DFT results

W3Ag2 [C2/m], (110) surface, 8.4 Å film by r²SCAN -> work function 4.97 eV
intermetallic Mo2RuNi [#139], (100) surface plane, film 3.8 angstroms in thickness by r²SCAN -> work function 4.33 eV
PtSeTe [P21/m], (010) surface, 9.8 Å film by r²SCAN -> work function 5.03 eV
palladium zirconium arsenide (PdZrAs2) [#129], (101) surface plane, film 14.2 angstroms in thickness by HSE -> work function 4.91 eV
intermetallic Fe3Al, (10-10)-oriented slab, ~9 Å thick ({10-10} of the parent hexagonal lattice), outermost Fe replaced by Ni by r²SCAN -> work function 4.69 eV
ScZr5Zn4 [P4/mmm], (110) surface, 6.9 Å film by HSE -> work function 3.76 eV
HfSe2, As substituting for Se in a sheet, 1 in 32 by r²SCAN (remark: doubtful) -> work function 6.03 eV
intermetallic AgIn, (100)-oriented slab, thickness: approx. 13 Å, indexing: ordered cell by GGA-PBEsol -> work function 4.04 eV
MoVTe4 [Cm], sheet, 2 layers by HISS+SOC (remark: doubtful) -> work function 5.12 eV
intermetallic Ti5TaIn4 [#123], (110) surface plane, film 8.3 angstroms in thickness by HSE -> work function 4.34 eV
ordered Hf0.5Ti0.5WO4 [#71], (001) surface plane, film 10.3 angstroms in thickness by BLYP -> work function 4.71 eV
MoSi3C4 [#8], (010) surface plane, film 7.7 angstroms in thickness by LDA -> work function 4.86 eV
copper platinum antimonide (CuPtSb) [#216], (110) surface plane, film 8.6 angstroms in thickness by r²SCAN+SOC -> work function 4.92 eV
intermetallic CaPtAl [#62], (100) surface plane, film 10.6 angstroms in thickness by WC -> work function 3.66 eV
cobalt gallium germanide (Co2GaGe2) [#164], (0001) surface plane, film 4.7 angstroms in thickness by LDA (remark: doubtful) -> work function 4.82 eV
Sc4AsSe4 [#87], (110) surface plane, film 6.0 angstroms in thickness by r²SCAN -> work function 3.75 eV
nickel silicide (Ni2Si) [#129], (100) surface plane, film 5.1 angstroms in thickness by HSE -> work function 4.64 eV; vs experiment: Ni2Si (Pnma): work function 4.94 eV
intermetallic Sc4Zn3Al [#166], (11-20) surface plane, film 11.7 angstroms in thickness by HSE12 -> work function 3.97 eV
Zr2NiAsP [#194], (11-20) surface plane, film 3.8 angstroms in thickness by GGA-PBEsol -> work function 4.18 eV
GaAl2B2As5 [#160], (11-20) surface plane, film 5.6 angstroms in thickness by rMS-RPBEl -> work function 5.01 eV
CaLaNiCu [Amm2], (010) surface, 3.9 Å film by vdW-DF-cx -> work function 1.87 eV
CoAu2Zn5 [I4/mmm], (100) surface, 5.9 Å film by HSE -> work function 4.46 eV
intermetallic Li3In2 [#166], (10-11) surface plane, film 11.7 angstroms in thickness by AM05 -> work function 2.91 eV
CaPt2GeSi [P4/nmm], (100) surface, 12.7 Å film by HSE -> work function 4.04 eV